DFT results

According to DFT-r2SCAN, ordered In0.25Ga0.75As in Amm2 (+1.5% biaxial strain parallel to (001)) has a longest distance from As to its first shell of neighbours of 2.610 Å and a strain normal to the (001) plane of -1.381 %.

According to DFT-PBE, AlGa2As3 in Cm (-0.5% strain applied along the [100] axis) has a longest distance from As to its first shell of neighbours of 2.501 Å and a mean transverse strain of 0.117 %.

According to DFT-PBE, NbTaAsP in Imm2 (-2% biaxial strain parallel to (001)) has a longest distance from As to its first shell of neighbours of 2.619 Å and a strain normal to the (001) plane of 2.041 %.

According to DFT-PBE, ordered NbAs0.5P0.5 in Imm2 has a longest distance from As to its first shell of neighbours of 2.629 Å.

According to DFT-PBE, PbAs2S4 in Pnma (-1.5% uniaxial strain along [001]) has a longest distance from As to its first shell of neighbours of 2.755 Å and a mean transverse strain of 0.395 %.

At the DFT-PBEsol level, Ba3B2As4 in P212121 (-2% biaxial strain parallel to (010)) shows a longest distance from As to its first shell of neighbours of 1.876 Å and a strain normal to the (010) plane of 1.495 %.

At the DFT-PBEsol level, AlGaInAs3 in Pmm2 (+1.5% strain applied along the [001] axis) shows a longest distance from As to its first shell of neighbours of 2.618 Å.

According to DFT-r2SCAN, MoWP2As2 in Cm (+1% biaxial strain parallel to (100)) has a longest distance from As to its first shell of neighbours of 2.626 Å and a strain normal to the (100) plane of -0.497 %.

According to DFT-PBEsol, Ga5P2As2Sb in Cm (-4.5% biaxial strain parallel to (001)) has a longest distance from As to its first shell of neighbours of 2.440 Å and a strain normal to the (001) plane of 3.455 %.

At the DFT-PBEsol level, Ga7AlP3As5 in Cm (-0.8% biaxial strain in the (001) plane) shows a longest distance from As to its first shell of neighbours of 2.467 Å and a strain normal to the (001) plane of 0.588 %.

At the DFT-PBEsol level, In2Ca3As4 in Pnnm shows a longest distance from As to its first shell of neighbours of 3.304 Å.

According to DFT-PBE, ZrAs2 in Pnma (+1.5% biaxial strain parallel to (100)) has a longest distance from As to its first shell of neighbours of 3.044 Å and a strain normal to the (100) plane of -1.013 %.

At the DFT-PBEsol level, NbAs2 in C2/m (+0.5% uniaxial strain along [100]) shows a longest distance from As to its first shell of neighbours of 3.055 Å and a mean transverse strain of -0.100 %.

At the DFT-PBE level, Co2SbAsS2 in P21 (-0.8% biaxial strain parallel to (001)) shows a longest distance from As to its first shell of neighbours of 2.397 Å and a strain normal to the (001) plane of 0.296 %.

At the DFT-PBE level, Sn6As3I2Cl in C2/m (external pressure of 0.5 GPa) shows a longest distance from As to its first shell of neighbours of 2.957 Å and a change in volume of -1.338 %.

According to DFT-PBEsol, Al3PAsSb in Cm (+3% biaxial strain parallel to (001)) has a longest distance from As to its first shell of neighbours of 2.518 Å and a strain normal to the (001) plane of -2.521 %.

According to DFT-PBEsol, MnP-type FeAs in Pnma (+0.8% biaxial strain parallel to (001)) has a longest distance from As to its first shell of neighbours of 2.455 Å and a strain normal to the (001) plane of -0.638 %.

According to DFT-PBEsol, In2PAs in Cm (-0.8% biaxial strain in the (001) plane) has a longest distance from As to its first shell of neighbours of 2.627 Å and a strain normal to the (001) plane of 0.489 %.

At the DFT-PBE level, In8N7As in Cm (+1% biaxial strain parallel to (100)) shows a longest distance from As to its first shell of neighbours of 2.592 Å and a strain normal to the (100) plane of -0.743 %.

According to DFT-PBE, Al7P3As4 in C2 (-1% biaxial strain parallel to (001)) has a longest distance from As to its first shell of neighbours of 2.468 Å and a strain normal to the (001) plane of 0.772 %.

According to DFT-PBEsol, CoMnAs4 in P2/m (+2% biaxial strain parallel to (001)) has a longest distance from As to its first shell of neighbours of 2.547 Å and a strain normal to the (001) plane of -0.727 %.

According to DFT-PBEsol, Al2GaAsSb2 in Imm2 has a longest distance from As to its first shell of neighbours of 2.516 Å.

At the DFT-PBE level, GaInPAs in Cm (-1.5% biaxial strain parallel to (001)) shows a longest distance from As to its first shell of neighbours of 2.632 Å and a strain normal to the (001) plane of 1.162 %.

According to DFT-PBEsol, Ga2PAs in Pmn21 (+2% biaxial strain in the (001) plane) has a longest distance from As to its first shell of neighbours of 2.467 Å and a strain normal to the (001) plane of -1.845 %.

At the DFT-PBEsol level, Ga4Al4As7Sb in Pm (-3% uniaxial strain along [001]) shows a longest distance from As to its first shell of neighbours of 2.476 Å and a mean transverse strain of 0.668 %.

At the DFT-PBE level, ordered TaAs0.5P0.5 in Imm2 (+4.5% strain applied along the [010] axis) shows a longest distance from As to its first shell of neighbours of 2.646 Å and a mean transverse strain of -1.525 %.

According to DFT-PBEsol, In5PAs2Sb2 in Cm (-2.4% biaxial strain parallel to (010)) has a longest distance from As to its first shell of neighbours of 2.649 Å and a strain normal to the (010) plane of 1.890 %.

At the rVV10 level, Al2B2N3As in Pmm2 shows a longest distance from As to its first shell of neighbours of 2.017 Å.

At the DFT-PBEsol level, ordered GaP0.25As0.75 in Pm (external pressure of 1.5 GPa) shows a longest distance from As to its first shell of neighbours of 2.444 Å and a change in volume of -1.946 %.

According to DFT-PBE, Al2Ga2InAs5 in Cm (+1% strain applied along the [010] axis) has a longest distance from As to its first shell of neighbours of 2.661 Å and a mean transverse strain of -0.240 %.

According to DFT-PBE, AlGaNAs in Pmm2 (+0.75% biaxial strain parallel to (001)) has a longest distance from As to its first shell of neighbours of 2.412 Å and a strain normal to the (001) plane of -0.924 %.

At the DFT-PBE level, Ca3AsSb in Pmm2 shows a longest distance from As to its first shell of neighbours of 3.033 Å.